First-principles data

Ba2TiSnO6 (barium titanium tin oxide) [Pmm2] by HSE06 => calculated widest gap near the Fermi level 3.744 eV, calculated gap between filled and empty levels 3.744 eV
silver(II) sulfate (100) surface [I-4], 5.9 Å film by HSEsol (remark: doubtful: it includes the strain energy of another functional's geometry) => surface energy 0.17 J/m2
InGaS2 [P63mc], sheet, 1 layer by PBEsol+D3(BJ) (remark: doubtful) => electron affinity 4.61 eV
Au5Ag2Cu [I4/mmm], (100) surface, 10.0 Å film by EAM (force field) => surface energy 1.10 J/m2
V-Al compound V3Al [P4/mmm], point defect Fe_V (9-fold site), 1 in 24 by MS-B86bl (remark: doubtful: it includes the strain energy of another functional's geometry) => substitution energy -0.57 eV
BaMoO3 [P63/mmc], Sc substituting for Mo, 1 in 8 by PET-MAD-S 1.6 (machine-learned potential) => substitution energy -4.20 eV
Ni-Al compound NiAl5 [P4/mmm], (110) surface, 7.9 Å film by r2SCAN (remark: doubtful) => density of states within about 0.2 eV of the Fermi level 0.456 states/eV per atom
Ba4PdCuZn2 [P-6m2], (11-20) surface, 8.9 Å film by HSE06 => calculated band gap 0.00 eV
HfTiS4 (hafnium titanium sulfide) [P2_1/m], point defect S_i^×, 36-atom cell, from the pure elements by optB88-vdW (remark: doubtful: it includes the strain energy of another functional's geometry) => formation energy 0.88 eV
InN [F-43m], Na substituting for In, 1 in 16 by mBEEF => substitution energy 3.20 eV
TaTi3C4 (tantalum titanium carbide) [Pm-3m], point defect C_i^×, 32-atom cell, from the pure elements by r2SCAN (remark: doubtful) => formation energy 4.18 eV
Nb3V2N5 (niobium vanadium nitride) [P-6m2], point defect As_N (next to 3 Nb and 3 V), 1 in 20 by HSE12s => density of states within about 0.4 eV of the Fermi level 0.085 states/eV per atom